DFT results

DFT-r2SCAN predicts that gamma-Cu<sub>3</sub>S<sub>3</sub>Sb has a lowest optical vibration at Γ of 36 cm⁻¹ and a highest vibration at Γ, without the longitudinal shift of 347 cm⁻¹. DFT-r2SCAN predicts that tetragonal Gd<sub>2</sub>O<sub>2</sub>Te [I4/mmm, No. 139] has a lowest optical vibration at Γ of 66 cm⁻¹. r²SCAN+U predicts that monoclinic Cu<sub>2</sub>NiO<sub>5</sub>Si [C2/m, No. 12] has a lowest optical vibration at Γ of 114 cm⁻¹. DFT-r2SCAN gives monoclinic CrO<sub>7</sub>P<sub>2</sub> [P2<sub>1</sub>, No. 4] a lowest optical vibration at Γ of 75 cm⁻¹.